r2SCAN meta-GGA predicts that tetragonal Ba2Mn2OSe2F2 (I4/mmm, No. 139) has a vibrational free energy (50 K) of 30 meV/atom, a vibrational free energy (100 K) of 26 meV/atom, a vibrational free energy (200 K) of 6 meV/atom, a vibrational free energy (298 K) of -25 meV/atom, a vibrational free energy (600 K) of -162 meV/atom and a vibrational free energy (1000 K) of -404 meV/atom.